When Ni3RuSi8 (#65) is calculated with PET-OMat-S (machine-learned potential), the ΔH_f is -0.35 eV per atom.
We ran rVV10 on MoReTe4 (P-6m2) (at 0.5 GPa) and found that its DOS near E_F (about ±0.2 eV) is 0.588 states/eV per atom, its spin polarisation near the Fermi level is 23.84 % and its largest on-site spin moment is 0.414 μ_B.